Computed values

crystal; case; functional; remark; result
one N2 molecule on free-standing graphene with a 16-atom hole (four rings, fused as in pyrene) whose 10 rim atoms are replaced by O; in its physisorption well; r2SCAN+rVV10; -; "distance of its centre of mass from the sheet's mid-plane 0.07 Å; lateral distance of its centre of mass from the defect's centre 1.30 Å; acute angle between the molecule's axis and the sheet's normal 1 degrees; Bader charge of the molecule 0.00 e; shortest distance from the molecule's N to the sheet's O 3.35 Å; N-N bond length in the molecule 1.098 Å"
one H2S molecule on free-standing monolayer hexagonal BN with a 13-atom nanopore (the three rings meeting at one B) whose 9 rim atoms each bear a single H; physisorbed; r2SCAN+rVV10; -; "distance of its centre of mass from the sheet's mid-plane 0.79 Å; lateral distance of its centre of mass from the defect's centre 0.04 Å; angle between the line from the molecule's S to the mean of its H and the normal that points away from the sheet 28 degrees; Bader charge of the molecule 0.02 e; shortest distance from the molecule's H to the sheet's H 2.67 Å; shortest distance from the molecule's S to the sheet's H 2.95 Å"
one HCl molecule on free-standing monolayer 1H-MoS2 with a vacancy of one Mo and all its six S neighbours; in its physisorption well; r2SCAN+rVV10; the molecule can also react with the sheet; "distance of its centre of mass from the sheet's mid-plane 3.24 Å; lateral distance of its centre of mass from the defect's centre 0.19 Å; angle between the line from the molecule's Cl to its H and the normal that points away from the sheet 99 degrees; Bader charge of the molecule -0.03 e; shortest distance from the molecule's H to the sheet's S 2.53 Å; Cl-H bond length in the molecule 1.285 Å"